Formula; System; Method; Remark; Result
hydrogen diffusion along the Σ5 (210)[001] symmetric tilt grain boundary in fcc rhodium; -; RPBE; the same calculation in r2SCAN missed its lab check; "hydrogen interstitial migration energy in the [001] direction 0.29 eV; hydrogen interstitial migration energy in the [1-20] direction 0.36 eV"
H transport along the (10-11)/[1-210] symmetric tilt grain boundary in hexagonal close-packed Ru; -; PBEsol; the same calculation in r2SCAN missed its lab check; "hydrogen interstitial migration energy in the [1-210] direction 0.43 eV; hydrogen interstitial migration energy in the [10-1-2] direction 0.74 eV"
H diffusion along the coincidence interface of Ru(0001) with Ti-terminated TiN(111); 16:13 coincidence cell, rotation angle 13.9°, TiN strained by 0.3% and 0.3%; r2SCAN; "this method missed its lab check; an idealized interface"; "hydrogen interstitial migration energy in the [2-1-10] direction 0.66 eV; hydrogen interstitial migration energy in the [01-10] direction 0.66 eV"